{"compound": "AlHCp adsorbed on Al-terminated Ni2Al3(10-11)", "method": "rev-vdW-DF2", "adsorption-induced work function change at a coverage of one adsorbate per 1.21 nm² [eV]": -0.03, "highest unscaled harmonic adsorbate frequency ω_max [cm-1]": 3080}
{"compound": "adsorbed CHC on IrAl(110) (mixed Al/Ir termination, Al precoverage 15.6 nm⁻²)", "system": "surface cell area 1.02 nm²", "method": "rev-vdW-DF2", "Δφ on adsorption [eV]": -0.14, "highest unscaled harmonic adsorbate frequency ω_max [cm-1]": 2951}
{"compound": "Al(iPr-amd)(C2H5) adsorbate on the Al-terminated (100) surface of NiAl", "system": "iPr-amd: N,N'-diisopropylacetamidinate", "method": "rev-vdW-DF2", "adsorption-induced work function change at a coverage of one adsorbate per 1.49 nm² [eV]": -0.70, "highest unscaled harmonic adsorbate frequency ω_max [cm-1]": 3058}